First-principles data

[RPBE//rev-vdW-DF2] CH3C(ads) on Ru(10-15), 1.35 nm² cell (remark: a forced packing, past saturation): mean formation energy per adsorbate (12.6 per nm², against CH4(g) and H2(g)) = 3.06 eV
[harmonic transition-state theory on RPBE//rev-vdW-DF2] MoOCl4(ads) → MoOCl3(ads) + Cl(ads) on the Mo(321) surface (remark: it probably has a faster way to split; further bonds break past the saddle): log10 of the forward rate constant in s⁻¹ (200 °C) = 12.2, log10 of the forward rate constant in s⁻¹ (300 °C) = 12.3, log10 of the forward rate constant in s⁻¹ (400 °C) = 12.4, log10 of the backward rate constant in s⁻¹ (300 °C, per site at unit coverages) = -3.3, log10 of the reaction probability per collision from the gas (300 °C) = 0.0
[DD-PBE0] one N atom replacing one O atom in amorphous In-Zn oxide (In:Zn atomic ratio 1:5), at an O site originally bonded to Zn at 2.08 Å, Zn at 2.08 Å, In at 2.20 Å, In at 2.31 Å (remark: a learned potential made the glass; not checked against measurements, and a related check on crystals missed; a single hole may be bound too weakly; one site in one model): effective correlation energy U = -0.26 eV
[DD-PBE0 on HSE06 geometries] monoclinic IGZO in P2/m, monoclinic, aluminum substituting for zinc paired with a vacant indium site, Ga and Zn ordered in rows, charge -1, spin 1/2, on the In site with 6 O at a mean 2.19 Å, about Cs symmetry, nucleus: In with 6 O at 2.11 to 2.29 Å, 3.97 Å from the atom with the most spin, mean of 2 alike (remark: the isotropic part lacks core polarization): isotropic ¹¹⁵In hyperfine coupling a = -2.81 MHz, axial ¹¹⁵In hyperfine coupling b (A∥ = a + 2b) = 0.25 MHz
[RPBE//rev-vdW-DF2] reaction Ti(N(CH3)2)3(Cp)* → Ti(cyclo[CCHCHCHCH])(N(CH3)2)3* + H* on N/Ti-terminated TiN(100): energy of the transition state relative to the gas-phase reactant = 2.74 eV
[harmonic transition-state theory on rev-vdW-DF2] the reaction H2O* + Cl* → HCl* + OH* on Si-terminated CoSi2(111) (remark: this method missed its lab check on barriers; no saddle was found on the path): log10 of the backward rate constant in s⁻¹ (300 °C, per site at unit coverages) = 13.1
[RPBE ΔSCF on r2SCAN+rVV10 geometries] uncovered (111) face of iridium, As atom (bonded to 3 H, and to Ir of the surface) of intact adsorbed AsH3, coverage 0.98 per nm² (remark: not checked against measurements; at best metastable, as a reacted form is lower): core-level As 3d5/2 binding-energy shift (relative to As bonded to 3 H in gaseous AsH3, after adding the adsorbate-free surface's work function) = -0.97 eV
[r2SCAN-D4//ωB97X-D3(BJ)] gas-phase dissociative electron attachment e⁻ + GeMe2Et → GeMeEt⁻ + CH3 (remark: not checked against measurements): thermochemical threshold energy at 0 K = 1.31 eV
[DFT-LDA] SnS-type SnSe monolayer, at +2% strain along the zigzag axis with the other axis held, relaxed from a polar start (remark: not checked against measurements; the polar form is unstable; another form is lower than the polar one): calculated band gap = 0.53 eV
[B3LYP-D4/C-PCM] the second intermediate in the aqueous cleavage of the Si-N bond of Si(NH2)3-NHSiH3 (a cluster model of silicon nitride) by HF with HCl, 3 further explicit waters, etchant at 1 mol/L, its parts already together, associative path; at this point: adduct: Si-N distance (bond to the leaving group) = 1.779 Å
[ωB97M-V//ωB97X-D3(BJ)] ligand redistribution InF3(g) + Si2H6(g) → InHF2(g) + SiH3SiH2F(g) (remark: not checked against measurements): activation enthalpy at 298 K (from separated reactants, singlet path) = -12.6 kJ/mol
[r2SCAN+rVV10] ZrO2:Er (Pca2₁, 6.25% cation-site substitution, 1.56% of O sites vacant for charge balance), stress-free, one quasi-random Zr30Er2O63 cell, single domain, axis 1 the long one and 3 along the polarization as counted from fluorite (remark: not checked against measurements): piezoelectric constant e33 = -1.50 C/m², piezoelectric constant e31 = -1.24 C/m², piezoelectric constant e32 = -1.78 C/m², piezoelectric constant e15 = -0.17 C/m², piezoelectric constant e24 = 0.71 C/m²
[optB88-vdW//rev-vdW-DF2] COOH* → CO* + OH* on Al-terminated θ-CuAl2(001) (remark: the same calculation in rev-vdW-DF2 missed its lab check): activation barrier from the adsorbed reactant = 0.35 eV
[HSE06 ΔSCF on r2SCAN+rVV10 geometries] hydroxylated m-HfO2(-111) slab with 2.3 singly coordinated and 2.3 bridge-bonded OH groups per nm² of surface, Hf atom (in C13H17HfO; bonded to O and 10 C, and to O of the surface) of the adsorbed product of the step O-H* + Hf(MeCp)2Me(OMe) → O-Hf(MeCp)2(OMe)* + CH4, coverage 0.76 per nm² (remark: its lab check passed, but had no case like this; the product may have lower forms; less sure for a transition metal in a compound): core-level Hf 4f7/2 binding-energy shift (relative to the substrate's own line) = 0.03 eV
[HSE06 ΔSCF on r2SCAN+rVV10 geometries] amorphous Al2O3 with 7.2 OH per nm², O atom (bonded to O and Al of the surface; accepting an H bond from O) of adsorbed atomic O, coverage 0.90 per nm² (remark: not checked against measurements; one small patch, and a learned potential made the glass; the surface is metastable, as it has a lower form; at best metastable, as a reacted form is lower; a bond of the surface opens; less sure, as electrons probably drifted into a level that the hole pulls down): core-level O 1s binding-energy shift (relative to O bonded to 2 H in gaseous H2O) = -2.21 eV
[HSE06-D3(BJ)//r2SCAN+rVV10 with a ωB97M-V cluster correction] Si(111) terminated with one H per outermost Si atom, etch step (*Si)3SiH + Cl2(g) → (*Si)3SiCl + HCl(g) (Cl2 replacing H), 1.15 nm² cell (remark: not checked against measurements): adsorption energy before reaction (negative if bound) = -0.15 eV, reaction energy (from the separated reactants to the separated products) = -2.82 eV, reaction energy (from the separated reactants to the adsorbed products, before desorption) = -2.94 eV, desorption energy of the gaseous product = 0.12 eV